Simulation summary

When C12H16N6O20Zn (P-1, #2) is calculated with r²SCAN+rVV10, the average partial charge on zinc by Bader partitioning is 1.45 e, the average partial charge on carbon by Bader partitioning is 0.34 e, the average partial charge on oxygen by Bader partitioning is -0.79 e, the average partial charge on nitrogen by Bader partitioning is 0.33 e and the average partial charge on hydrogen by Bader partitioning is 0.52 e. When Mn4Ta5Hf (P4/mmm, #123) is calculated with r²SCAN, the average partial charge on hafnium by Bader partitioning is 0.76 e, the average partial charge on tantalum by Bader partitioning is 0.44 e and the average partial charge on manganese by Bader partitioning is -0.74 e. When Bi10Ba8O27 (R-3, #148) is calculated with r²SCAN, the average partial charge on barium by Bader partitioning is 1.60 e, the average partial charge on bismuth by Bader partitioning is 2.14 e and the average partial charge on oxygen by Bader partitioning is -1.27 e. When Laves phase CsBi2 (Fd-3m) is calculated with r²SCAN+rVV10, the average partial charge on cesium by Bader partitioning is 0.66 e and the average partial charge on bismuth by Bader partitioning is -0.33 e. When Ga4Rh2Mg (P42/mnm, #136) is calculated with r²SCAN, the average partial charge on magnesium by Bader partitioning is 1.57 e, the average partial charge on rhodium by Bader partitioning is -1.25 e and the average partial charge on gallium by Bader partitioning is 0.23 e. When ZnAgLi2F8 (Cmmm, #65) is calculated with r²SCAN, the average partial charge on lithium by Bader partitioning is 0.92 e, the average partial charge on silver by Bader partitioning is 1.73 e, the average partial charge on zinc by Bader partitioning is 1.59 e and the average partial charge on fluorine by Bader partitioning is -0.65 e. We ran r²SCAN on NbNiRu2 (P4/mmm) and found that its average partial charge on niobium by Bader partitioning is 1.33 e, its average partial charge on nickel by Bader partitioning is -0.32 e and its average partial charge on ruthenium by Bader partitioning is -0.51 e. We ran r²SCAN+rVV10 on Ca2SbF (Cmce, #64) and found that its average partial charge on calcium by Bader partitioning is 1.46 e, its average partial charge on antimony by Bader partitioning is -2.03 e and its average partial charge on fluorine by Bader partitioning is -0.89 e.